| compound | space group | case | functional | bulk modulus K [GPa] |
|---|---|---|---|---|
| Pt4Co4Ge | I4/mmm | - | SevenNet-0 (machine-learned potential) | 203 |
| TlAg2BaSe4 | No. 121 | - | PET-OMAD-S (machine-learned potential) | 44 |
| Hf4MoN4 | I4/m | on the lattice of Hf4ZrN4 | r2SCAN meta-GGA | 199 |
| Cu2HgSnTe4 | Aem2 | - | SevenNet-l3i5 (machine-learned potential) | 41 |